DFT results

When Ru(PF₃) on CO-precovered Ru(0001) (5.9 CO/nm²) (slab cell with a surface area of 1.02 nm²) is calculated with r2SCAN+rVV10//rev-vdW-DF2 (remark: the same calculation in rev-vdW-DF2 missed its lab check on clean surfaces), the formation energy taking Ru(s), HF(g), PH₃(g) and H₂(g) as the reference states is -1.77 eV.
We ran optB88-vdW//rev-vdW-DF2 on BH2 adsorbed on Rh(111) precovered with 6.0 Cl per nm² (1.01 nm² cell) (remark: the same calculation in rev-vdW-DF2 missed its lab check on clean surfaces) and found that its formation energy w.r.t. BH₃(g) + H₂(g) is -1.85 eV and its ΔE_ads relative to the clean surface (positive = weaker adsorption) is 0.26 eV.
We ran r2SCAN+rVV10//rev-vdW-DF2 on NH₂NH on (111)-oriented iridium with a preadsorbed MeCp density of 1.9 × 10¹⁴ cm⁻² (slab cell with a surface area of 1.61 nm²) (remark: the same calculation in rev-vdW-DF2 missed its lab check on clean surfaces) and found that its formation energy w.r.t. NH₃(g) + H₂(g) is 0.81 eV.
When cyclo[C(CH2)CHCHCHCHCH] adsorbed on Mo(110) is calculated with rev-vdW-DF2 (remark: this method missed its lab check), the formation energy w.r.t. CH₄(g) + H₂(g) is 4.23 eV.
When star-C4 adsorbed on Si-terminated tetragonal MoSi2(112) (star-C4: three bare carbon atoms around a fourth) is calculated with rev-vdW-DF2 (remark: this method missed its lab check; the surface itself rearranges), the formation energy w.r.t. CH₄(g) + H₂(g) is 7.68 eV.
When BOC(CH3)(CHC(CH3)(O)) adsorbed on Cu(111) is calculated with optB88-vdW//rev-vdW-DF2 (remark: the same calculation in rev-vdW-DF2 missed its lab check), the formation energy relative to BH₃(g), H₂O(g), CH₄(g) and H₂(g) is 3.99 eV.
We ran HSE06 on the O-site N dopant in low-density a-InGaZnO₄ (5.24 g/cc) (averaged over sites, EF = CBM, ½N₂ and ½O₂ references) (remark: a learned potential made the glass; not checked against measurements, and a related check on crystals missed; a single hole may be bound too weakly) and found that its energy required to form the defect in charge state 0 is 4.60 eV.
When SiH₂CH₃ on Ni/Si-terminated NiSi(111) is calculated with r2SCAN+rVV10//rev-vdW-DF2 (remark: the same calculation in rev-vdW-DF2 missed its lab check), the energy of formation from CH₄(g), SiH₄(g) and H₂(g) is -0.80 eV.
When CH₃N(CH₃)CH₂CNCH₃ adsorbate on CoSi₂(111), Si-terminated is calculated with optB88-vdW//rev-vdW-DF2 (remark: the same calculation in rev-vdW-DF2 missed its lab check), the energy of formation from CH₄(g), NH₃(g) and H₂(g) is 4.00 eV.
We ran rev-vdW-DF2 on CH3C(CH2)CH2 adsorbed on Al-terminated θ-CuAl2(001) (remark: this method missed its lab check) and found that its formation energy w.r.t. CH₄(g) + H₂(g) is 2.57 eV.
We ran HSE06 on N on O's site in amorphous In-Ga-Zn oxide (In:Ga:Zn = 1:3:2) (at an O site originally bonded to Ga at 1.87 Å, In at 2.07 Å, In at 2.07 Å, Fermi level at the conduction band minimum, against ½N2 and ½O2) (remark: a learned potential made the glass; not checked against measurements, and a related check on crystals missed; a single hole may be bound too weakly; one site in one model) and found that its energy required to form the defect in charge state 0 is 4.62 eV.
We ran HSE06 (relaxed in HSE06) on amorphous indium gallium oxide (In:Ga = 1:5 in atomic ratio) with interstitial oxygen (mean over sites, EF = E_CBM, vs. ½O₂) (remark: a learned potential made the glass; not checked against measurements, and a related check on crystals missed) and found that its energy required to form the defect in charge state 0 is 1.05 eV, its energy required to form the defect in charge state -1 is 0.06 eV and its energy required to form the defect in charge state -2 is -1.71 eV.